{"compound": "Hf0.38Al0.33Ta0.29O1.98 glass", "method": "r2SCAN", "remark": "a learned potential made the glass", "static dielectric constant": 16.5}
{"compound": "Zn0.5Zr0.3Hf0.2O1.5 glass", "method": "r2SCAN with HSE06's shift", "remark": "a learned potential made the glass", "calculated Tauc band gap [eV]": 4.46, "optical constant n at 633 nm": 2.075}
{"compound": "non-crystalline SiO₂-P₂O₅-ZnO-Y₂O₃ (12.2 mol% P₂O₅, 10.5 mol% ZnO and 4.1 mol% Y₂O₃, balance SiO₂)", "method": "r2SCAN+rVV10", "remark": "a learned potential made the glass", "material density [g/cm³]": 2.647, "tensile modulus [GPa]": 58.5, "average cation CN": 4.08, "bond length averaged over all bonds [Å]": 1.691, "formation energy [eV atom⁻¹]": -2.79}
{"compound": "silicon-nitrogen-hydrogen glass (35 at.% Si, 40 at.% N and 25 at.% H, mass density 2.062 g cm⁻³)", "method": "r2SCAN+rVV10", "remark": "a learned potential made the glass", "tensile modulus [GPa]": 94.1, "bond length averaged over all bonds [Å]": 1.755, "formation energy [eV atom⁻¹]": -0.748, "calculated pressure [GPa]": -2.0}